Task: estimate the transition-state theory on rev-vdW-DF2//r2SCAN+rVV10 result for the reaction [C2H3O2]* + HfCp(OMe)3 → OMe* + [C2H3O2]Hf(C5H5)(OMe)2* (HfCp(OMe)3 = (cyclopentadienyl)trimethoxohafnium) at a full inhibitor layer of acetic acid (bound by AcOH → C2H3O2* + ½ H2; 6.7 per nm²) on clean Cu(111) surface (1.48 nm² surface unit cell, gas-phase pressure of 10 Pa) (remark: not checked against measurements; a higher saddle may lie on the way; a surface atom is drawn up, over an unknown barrier; from a constrained structure, not a true saddle; with estimated vibrations).
Answer: log10 of the surface reaction rate constant relative to the adsorbed state, k in s⁻¹, T = 250 °C -10.1

Q: What does transition-state theory on rev-vdW-DF2//r2SCAN+rVV10 give for the reaction MoCl5 → MoCl4* + Cl* (opening one of the surface's Si-O bonds) on OCH₃-covered SiO₂(101) in the α-cristobalite phase with an areal density of 4.9 OCH₃/nm² (1.63 nm² surface unit cell, gas-phase pressure of 10 Pa) (remark: this method missed its lab check on sticking probabilities; a lower path may exist; with estimated vibrations)?
A: The log10 of the surface reaction rate constant relative to the adsorbed state, k in s⁻¹, T = 250 °C is -16.5.

Q: What does transition-state theory on optB88-vdW//r2SCAN+rVV10 give for the reaction [C8H17S]* + HfCp(NMe2)3 → NMe2* + [C8H17S]Hf(C5H5)(NMe2)2 (HfCp(NMe2)3 = (cyclopentadienyl)tris(dimethylamido)hafnium) at a full inhibitor layer of 1-octanethiol (bound by OctSH → C8H17S* + ½ H2; 5.7 per nm²) on clean Ru(0001) surface (1.57 nm² surface unit cell, gas-phase pressure of 10 Pa) (remark: not checked against measurements; from a constrained structure, not a true saddle; with estimated vibrations)?
A: The log10 of the surface reaction rate constant relative to the adsorbed state, k in s⁻¹, T = 250 °C is -90.1.

Q: What does transition-state theory on optB88-vdW//r2SCAN+rVV10 give for the reaction Co(CO)3(NO) → Co(CO)3* + NO* at a full inhibitor layer of butanethiol (bound by BuSH → C4H9S* + ½ H2; 5.6 per nm²) on TiN (100), bare (1.78 nm² surface unit cell, gas-phase pressure of 10 Pa) (remark: not checked against measurements; from a constrained structure, not a true saddle; its electronic state is in doubt; other bonds change too; the inhibitors move aside, over an unknown barrier; the reference layer relaxed to a lower form; the top is only an upper limit; the top may be a constrained point on the way into the layer; with estimated vibrations)?
A: The log10 of the surface reaction rate constant relative to the adsorbed state, k in s⁻¹, T = 250 °C is -13.9.

Q: What does transition-state theory on ωB97M-V//r2SCAN+rVV10 give for the reaction [C6H6N]* + Ru(tmm)(CO)3 → [C6H6N]Ru(tmm)(CO)2* + CO (Ru(tmm)(CO)3 = tricarbonyl(trimethylenemethane)ruthenium) at a full inhibitor layer of aniline (bound by aniline → C6H6N* + H*; 1.7 per nm²) on bare amorphous HfO2 (1.19 nm² cell, gas at 10 Pa) (remark: not checked against measurements; an unconfirmed saddle; one patch of a glass that a learned potential made; with estimated vibrations)?
A: The log10 of the surface reaction rate constant relative to the adsorbed state, k in s⁻¹, T = 250 °C is -7.2.

Task: estimate the transition-state theory on optB88-vdW//r2SCAN+rVV10 result for the reaction C4H12NSi* + H2 → C4H13NSi + H* at a full inhibitor layer of bis(dimethylamino)dimethylsilane (bound by SiMe2(NMe2)2 + H* → SiC4H12N* + C2H7N; 2.8 per nm²) on OH-terminated wz-CoO(0001), 5.7 bridge-bonded OH per nm², a model for cobalt's native oxide (1.40 nm² surface unit cell, gas-phase pressure of 10 Pa) (remark: r2SCAN+rVV10 missed its lab check on layers' densities and losses; a higher saddle may lie on the way; this method nearly closes the oxide's gap; with estimated vibrations).
Answer: log10 of the surface reaction rate constant relative to the adsorbed state, k in s⁻¹, T = 250 °C -12.5

Task: estimate the transition-state theory on ωB97M-V//r2SCAN+rVV10 result for the reaction Si-H* + HfCp(NMe2)3 → Si-Hf(C5H5)(NMe2)2* + HNMe2 (HfCp(NMe2)3 = (cyclopentadienyl)tris(dimethylamido)hafnium) on silicon (100)-(2×1) surface in which every dimer carries one NH₂ group and one hydrogen atom (NH₂ always on the same side of the row) (1.18 nm² surface unit cell, gas-phase pressure of 10 Pa) (remark: r2SCAN+rVV10 missed its lab check on sticking probabilities; a lower path may exist; with estimated vibrations).
Answer: log10 of the surface reaction rate constant relative to the adsorbed state, k in s⁻¹, T = 250 °C 1.0

Task: estimate the transition-state theory on rev-vdW-DF2//r2SCAN+rVV10 result for the reaction Ge-H* + SiH3Cl → Ge-SiH3* + HCl on H-terminated Si₀.₅Ge₀.₅(100)-(2×1) (one H per dimer atom) (1.22 nm² surface unit cell, gas-phase pressure of 10 Pa) (remark: this method missed its lab check on sticking probabilities; one random arrangement of the alloy; with estimated vibrations).
Answer: log10 of the surface reaction rate constant relative to the adsorbed state, k in s⁻¹, T = 250 °C -1.7

Task: estimate the transition-state theory on rev-vdW-DF2//r2SCAN+rVV10 result for the reaction Hf(NMe2)4 → C8H23HfN4* + H* (by C-H scission; Hf(NMe2)4 = tetrakis(dimethylamido)hafnium) at a full inhibitor layer of bis(dimethylamino)dimethylsilane (bound by SiMe2(NMe2)2 → SiC4H12N* + C2H6N*; 1.3 per nm²) on bare (001) face of TiSi₂ in the C54 structure (Strukturbericht notation) (1.57 nm² surface unit cell, gas-phase pressure of 10 Pa) (remark: not checked against measurements; the slab has a lower form; with estimated vibrations).
Answer: log10 of the surface reaction rate constant relative to the adsorbed state, k in s⁻¹, T = 250 °C -5.6 and base-10 logarithm of the reactive sticking coefficient, 250 °C -20.0

Task: estimate the transition-state theory on rev-vdW-DF2//r2SCAN+rVV10 result for the reaction [C4H9S]* + Mo(PhEt)2 → [C4H9S]Mo(PhEt)* + PhEt (Mo(PhEt)2 = bis(ethylbenzene)molybdenum) at a full inhibitor layer of butanethiol (bound by BuSH → C4H9S* + ½ H2; 6.1 per nm²) on clean W(110) surface (1.48 nm² surface unit cell, gas-phase pressure of 10 Pa) (remark: not checked against measurements; from a constrained structure, not a true saddle; its electronic state is in doubt; with estimated vibrations).
Answer: log10 of the surface reaction rate constant relative to the adsorbed state, k in s⁻¹, T = 250 °C -82.6

Q: What does transition-state theory on ωB97M-V//r2SCAN+rVV10 give for the reaction Ru(tmm)(CO)3 → Ru(tmm)(CO)2* + CO (Ru(tmm)(CO)3 = tricarbonyl(trimethylenemethane)ruthenium) on hydroxylated hexagonal La₂O₃(0001) (10.0 OH/nm²) (1.20 nm² surface unit cell, gas-phase pressure of 10 Pa) (remark: r2SCAN+rVV10 missed its lab check on sticking probabilities; a lower path may exist; includes a rearrangement of the surface; other bonds change too; the slab has a lower form; the surface has many forms, and lower ones may exist; with estimated vibrations)?
A: The log10 of the surface reaction rate constant relative to the adsorbed state, k in s⁻¹, T = 250 °C is -2.8.

Q: What does transition-state theory on HSE06-D3(BJ)//r2SCAN+rVV10 give for the reaction Si3H8 → SiH2(SiH3)* + SiH3* on bare Ge(100), with buckled dimers (p(2×2)) (1.28 nm² cell, gas at 10 Pa) (remark: r2SCAN+rVV10 missed its lab check on sticking probabilities; a lower path may exist; with estimated vibrations)?
A: The log10 of the surface reaction rate constant relative to the adsorbed state, k in s⁻¹, T = 250 °C is 2.4.

Task: estimate the transition-state theory on optB88-vdW//r2SCAN+rVV10 result for the reaction O-H* + Ru(EtCp)(dmpd) → O-Ru(dmpd)* + EtCpH (Ru(EtCp)(dmpd) = (2,4-dimethylpentadienyl)(ethylcyclopentadienyl)ruthenium) on amorphous TiO2 with 4.1 OH per nm² (1.46 nm² cell, gas at 10 Pa) (remark: r2SCAN+rVV10 missed its lab check on sticking probabilities; one patch of a glass that a learned potential made).
Answer: log10 of the surface reaction rate constant relative to the adsorbed state, k in s⁻¹, T = 250 °C -2.1

Q: What does transition-state theory on optB88-vdW//r2SCAN+rVV10 give for the reaction O-H* + HfCp(NMe2)3 → O-Hf(C5H5)(NMe2)2* + HNMe2 (HfCp(NMe2)3 = (cyclopentadienyl)tris(dimethylamido)hafnium) on non-crystalline InGaZnO₄ with 6.9 surface OH groups per square nanometer (1.16 nm² surface unit cell, gas-phase pressure of 10 Pa) (remark: r2SCAN+rVV10 missed its lab check on sticking probabilities; a lower path may exist; one patch of a glass that a learned potential made; the slab has a lower form; with estimated vibrations)?
A: The log10 of the surface reaction rate constant relative to the adsorbed state, k in s⁻¹, T = 250 °C is 3.6.

Task: estimate the transition-state theory on rev-vdW-DF2//r2SCAN+rVV10 result for the reaction Mo(CO)6 → Mo(CO)5* + CO at a full inhibitor layer of trimethoxy(phenyl)silane (bound by SiPh(OMe)3 + H* → SiC8H11O2* + CH4O; 1.8 per nm²) on non-crystalline Al₂O₃ with 7.2 surface OH groups per square nanometer (1.11 nm² surface unit cell, gas-phase pressure of 10 Pa) (remark: not checked against measurements; one patch of a glass that a learned potential made; the slab has a lower form; with estimated vibrations).
Answer: log10 of the surface reaction rate constant relative to the adsorbed state, k in s⁻¹, T = 250 °C -6.1

Q: What does transition-state theory on rev-vdW-DF2//r2SCAN+rVV10 give for the reaction O-H* + Ru(EtCp)(NC4H4) → O-Ru(NC4H4)* + EtCpH (Ru(EtCp)(NC4H4) = (ethylcyclopentadienyl)(pyrrolyl)ruthenium) on OH-terminated a-WO₃ (4.1 OH/nm²) as a model for tungsten native oxide (1.46 nm² surface unit cell, gas-phase pressure of 10 Pa) (remark: this method missed its lab check on sticking probabilities; a lower path may exist; one patch of a glass that a learned potential made)?
A: The log10 of the surface reaction rate constant relative to the adsorbed state, k in s⁻¹, T = 250 °C is -1.0.